Crystal  Space group  Case  Functional  Calculated VBM–CBM gap [eV]
MnNb₂S₄Se₂  P3m1, no. 156  FM state  rVV10  0.00